With ωB97M-V/SMD//B3LYP-D4, we obtain for the third transition state in the aqueous cleavage of the Si-N bond of Si(NH2)3-NHSiH3 (a cluster model of silicon nitride) by water (helped by ethylenediamine) (3 further explicit waters, etchant at 1 mol/L, associative path; at this point: H transfer) a Si-N Wiberg bond order (bond to the leaving group) of 0.67, an intrinsic atomic orbital charge on the central Si of 1.70 e and an intrinsic atomic orbital charge on the leaving N of -1.17 e. With rev-vdW-DF2//r²SCAN+rVV10, we obtain for the reaction HfCl4 → HfCl3* + Cl* at a full inhibitor layer of butanethiol (bound by BuSH → C4H9S* + ½ H2; 6.1 per nm²) on pristine Cu(111) (1.48 nm² of surface per supercell) (remark: not checked against measurements; a product has no bond to the surface, and might desorb; includes a rearrangement of the surface; the inhibitors move aside, over an unknown barrier) a reaction energy (from the separated reactants to the adsorbed products) of 0.25 eV. Calculations on the reactant complex of the gas-phase ligand exchange MoCp(CO)2(NO) + AlCl3 → MoCl(CO)2(NO) + AlCpCl2 (singlet) with PW6B95-D3(BJ)//ωB97X-D3(BJ) (remark: not checked against measurements) yield an enthalpy at 298 K relative to the separated reactants of -70.9 kJ/mol. With RPBE + defect scattering theory, we obtain for a Cr atom occupying an Al lattice site (Cr$_{Al}$) in cubic NiAl (Pm$\bar{3}$m) (remark: not checked against measurements) a residual resistivity in the dilute limit of 6.03 μΩ cm per at.%. Calculations on the reaction O-Hf(OMe)3* + H2O + H2O → O-Hf(OH)(OMe)2* + MeOH + H2O (co-reactant's ligand exchange; following O-H* + Hf(OMe)4 → O-Hf(OMe)3* + MeOH; the grafted Hf is bonded to one O and one OH of the surface) on α-cristobalite SiO2(101) with 4.9 single silanols per nm² (1.63 nm² cell) with ωB97M-V//r²SCAN+rVV10 (remark: r2SCAN+rVV10 missed its lab check on barriers; a lower path may exist) yield an activation barrier (from the adsorbed state) of 0.65 eV, a transition-state energy (relative to the separated reactants) of -1.12 eV, a reverse barrier (from the adsorbed products) of 0.33 eV and an overall barrier (largest rise from any state to a later one, desorption included) of 1.80 eV. With rev-vdW-DF2, we obtain for cyclo[C(CH2CH3)(O)CHCCHCHCH] adsorbed on Ru(0001) a net Bader charge on the adsorbate of -0.98 e, a work function change on adsorption (one adsorbate per 1.02 nm²) of -0.71 eV and a highest harmonic wavenumber of the adsorbate of 3054 cm-1. Calculations on O at an interstitial site (O$_{i}$) in wurtzite GaN (P6$_3$mc) (charge state -2) with r²SCAN (remark: such values missed their lab check, which had only other elements) yield an initial-state Ga 2p binding-energy shift from the perfect crystal (mean over 3 atoms 1.9 Å from the defect's centre) of -1.40 eV, an initial-state Ga 2p binding-energy shift from the perfect crystal (mean over 3 atoms 2.5 Å from the defect's centre) of -0.83 eV and an initial-state Ga 2p binding-energy shift from the perfect crystal (mean over 3 atoms 3.8 Å from the defect's centre) of -0.81 eV. With r²SCAN+rVV10, we obtain for Sc-doped monoclinic ZrO$_2$ (P21/c) with Sc on 12.5% of cation sites and charge-compensating vacancies on 3.12% of O sites (fully relaxed Zr$_{28}$Sc$_4$O$_{62}$ supercell, one special quasi-random structure) (remark: not checked against measurements; the polar phase is strongly distorted) an energy relative to the polar Pca21 phase of -28.2 meV per formula unit. Calculations on [Fe(NH$_3$)$_4$(H$_2$O)$_2$]2+ in water (quintet complex with an octahedral structure) with B3LYP-D4/C-PCM with no outer waters (remark: a species may have a lower form) yield a O-H bond length of the most positive H of 0.970 Å, a zero-point energy of 520.6 kJ/mol and a coordination number of Fe of 6. With optB88-vdW//rev-vdW-DF2, we obtain for the reaction Mo(acac)* → Mo* + acac* on Mo(110) (acac: acetylacetonate) (remark: the same calculation in rev-vdW-DF2 missed its lab check; the barrier may be far too high, as the path may not begin at the reactant's lowest pose) an activation barrier from the adsorbed reactant of 0.52 eV. With rev-vdW-DF2//r²SCAN+rVV10, we obtain for the reaction N-H* + Ta(NtBu)(NMe2)3 → N-Ta(NHtBu)(NMe2)3* (Ta(NtBu)(NMe2)3 = (tert-butylimido)tris(dimethylamido)tantalum) on amorphous Si$_3$N$_4$ surface with 4.3 NH$_2$ nm⁻² and 4.3 NH nm⁻² (1.16 nm² of surface per supercell) (remark: r2SCAN+rVV10 missed its lab check on barriers; its edge-sharing tetrahedra may be unusually reactive; one patch of a glass that a learned potential made; the slab has a lower form) a transition-state energy (relative to the separated reactants) of -0.29 eV. With transition-state theory on optB88-vdW//r²SCAN+rVV10, we obtain for the reaction Ru(EtCp)2 → C14H17Ru* + H* (by C-H scission; Ru(EtCp)2 = bis(ethylcyclopentadienyl)ruthenium) at a full inhibitor layer of butanethiol (bound by BuSH → C4H9* + S* + ½ H2; 2.7 per nm²), less one molecule per cell, on pristine W(110) (in-plane cell area 1.48 nm², pressure of the gas 10 Pa) (remark: not checked against measurements; with estimated vibrations) a Arrhenius activation energy of the reaction from the adsorbed state (250 °C) of 1.18 eV, a log10 of the rate constant of the reaction from the adsorbed state in s⁻¹ (250 °C) of 1.7 and a log10 of the reaction probability per collision (250 °C) of 0.0.